RuSi (Pm-3m), in shear on (110) along [1-11], other stresses relaxed by r2SCAN (remark: past the first instability in r2SCAN) → shortest Ru-Si distance (among the unstrained crystal's neighbours, at the highest stress) 2.43 Å, longest Ru-Si distance (among the unstrained crystal's neighbours, at the highest stress) 2.81 Å, shortest Ru-Ru distance (among the unstrained crystal's neighbours, at the highest stress) 2.81 Å, longest Ru-Ru distance (among the unstrained crystal's neighbours, at the highest stress) 3.16 Å, shortest Si-Si distance (among the unstrained crystal's neighbours, at the highest stress) 2.81 Å, longest Si-Si distance (among the unstrained crystal's neighbours, at the highest stress) 3.16 Å